{"compound": "t-ZrO2:Ho (P42/nmc) with 6.25% Ho on the cation sublattice and 1.56% charge-compensating V_O on the O sublattice", "system": "fully relaxed Zr30Ho2O63 supercell, one special quasi-random structure", "method": "r2SCAN+rVV10", "remark": "not checked against measurements", "shortest edge of the pseudocubic cell [Å]": 5.097, "middle edge of the pseudocubic cell [Å]": 5.103, "longest edge of the pseudocubic cell [Å]": 5.182}